First-principles data

Crystal  Space group  Method  Energy of mixing from In2AlBSb4 and In2AlBAs4 in the Pmm2 structure [meV/atom]
Al2In4B2Sb7As  Amm2, no. 38  LDA  -6.403